Simulation summary

compound  symmetry  method  result
Sm<sub>4</sub>Mg<sub>3</sub>Co<sub>2</sub>  P2/m, #10  r²SCAN  average QTAIM charge of Sm 0.92 e; average QTAIM charge of Mg -0.03 e; average QTAIM charge of Co -1.79 e
Sm3Ir2Si2  Cmcm  r²SCAN  C44 55.2 GPa; C55 67.6 GPa; C66 48.0 GPa
Ag3InGa8Se14  Cm  r2SCAN+rVV10  electron DOS mass m<sub>de</sub> 0.59 m₀; conduction-band effective DOS at 300 K 1.1e+19 cm^-3; splitting between the lowest and second-lowest conduction bands 0.42 eV; m<sub>h</sub>* 1.2 m₀; hole DOS effective mass 4.3 m₀; effective density of states in the valence band at 300 K 2.3e+20 cm^-3
Cs<sub>2</sub>GaNpBr<sub>6</sub>  C2/m, #12  r2SCAN+rVV10  net magnetization 0.4 μ_B/atom
Li<sub>2</sub>PbThBr<sub>8</sub>  P-1, #2  r2SCAN+rVV10  avg. Bader vol. (Li) 3.9 Å³; avg. Bader vol. (Pb) 25.4 Å³; avg. Bader vol. (Th) 21.3 Å³; avg. Bader vol. (Br) 41.4 Å³
CaCuAg  P2<sub>1</sub>/c, #14  r²SCAN  g(E<sub>F</sub>) 0.43 per eV per atom
La<sub>3</sub>Rh<sub>2</sub>Si<sub>4</sub>  C2/m, #12  r²SCAN  ΔE<sub>f</sub> -1.0 eV atom⁻¹
MgHg2CdS4  I-42m  r2SCAN+rVV10  K/G 4.05; v<sub>l</sub> 3.82 km s⁻¹; speed of sound (transverse waves) 1.65 km s⁻¹; Debye velocity 1.86 km s⁻¹; T<sub>D</sub> 190 K; amorphous limit of the lattice thermal conductivity 0.47 W/m-K
Mg<sub>4</sub>NiPt<sub>5</sub>  P4/mmm, #123  r²SCAN  mean interband ε″ (800–2500 nm) 28
Ce(TeO<sub>3</sub>)<sub>2</sub>  P2<sub>1</sub>/c, #14  r²SCAN  Ce 5d electron count per atom (filled states) 1.3; barycentre of the filled part of the Ce 5d band referenced to the valence band edge E<sub>v</sub> -3.28 eV; Ce 4f electron count per atom (filled states) 0.8; barycentre of the filled part of the Ce 4f band referenced to the valence band edge E<sub>v</sub> -1.54 eV; Te 5s electron count per atom (filled states) 1.4; barycentre of the filled part of the Te 5s band referenced to the valence band edge E<sub>v</sub> -7.83 eV
Y<sub>2</sub>PtN<sub>2</sub>  I4/mmm, #139  r²SCAN  interband imaginary permittivity ε″ at 0.5 eV 9.1; interband imaginary permittivity ε″ at 0.75 eV 9.8; interband imaginary permittivity ε″ at 1 eV 16; interband imaginary permittivity ε″ at 1.25 eV 39; interband imaginary permittivity ε″ at 1.5 eV 27; interband imaginary permittivity ε″ at 2 eV 8.0
NaAgSrI<sub>4</sub>  Imma, #74  r2SCAN+rVV10  formation energy relative to the convex hull 31 meV atom⁻¹; E<sub>coh</sub> per atom 3.02 eV atom⁻¹; mass per unit volume 4.44 g/cm^3; SOC-corrected formation energy -1.283 eV atom⁻¹